Simulation summary

When tetragonal CoNiSb (space group P4/nmm) is calculated with r2SCAN, the magnetic moment per atom is 0.00 μB per atom. We ran r2SCAN on orthorhombic Ba3Mg2Sn9 (space group Immm) and found that its average Bader volume per Ba atom is 29.6 Å^3, its average Bader volume per Mg atom is 8.8 Å^3 and its average Bader volume per Sn atom is 37.1 Å^3. We ran r²SCAN+rVV10 on monoclinic AuBr2Cl (space group P2_1/c) and found that its Vzz at the Cl nucleus is 31.5 ×10²¹ V/m², its Cl-site field-gradient asymmetry parameter is 0.00, its modulus of the chlorine nuclear quadrupole coupling e²Qq/h is 62.2 MHz and its highest nuclear quadrupole resonance frequency of chlorine is 31.1 MHz. We ran r2SCAN on orthorhombic MoTa2Zr (space group Immm) and found that its average Bader volume per Zr atom is 14.8 Å^3, its average Bader volume per Ta atom is 19.4 Å^3 and its average Bader volume per Mo atom is 20.3 Å^3.